Computed values

DD-PBE0 on HSE06 geometries predicts that the (Si_Zr–C_O) defect complex in baddeleyite (zirconium oxide) (charge -1, spin 1/2, on the O site with 4 Zr at a mean 2.21 Å, about C1 symmetry, nucleus: Zr with 6 O at 2.07 to 2.31 Å and 1 C at 2.57 Å, 2.57 Å from the atom with the most spin) (remark: this charge is never the stable one; the isotropic part lacks core polarization) has a ⁹¹Zr dipolar hyperfine term T (A∥ = a_iso + 2T) of -2.46 MHz.
r²SCAN on HSE06 geometries predicts that the point defect Rh_Hf in ordered Hf0.5Zr0.5O2 [Pc, monoclinic] (polar orthorhombic phase, Hf and Zr in alternate (001) planes, charge -2, spin 1/2, about C1 symmetry, nucleus: Zr with 7 O at 1.96 to 2.29 Å, 3.49 Å from the atom with the most spin) (remark: hardly checked against measurements for such a metal; the isotropic part lacks core polarization; in a test radical the isotropic part was over 25% off the all-electron value) has a ⁹¹Zr dipolar hyperfine term T (A∥ = a_iso + 2T) of -0.51 MHz.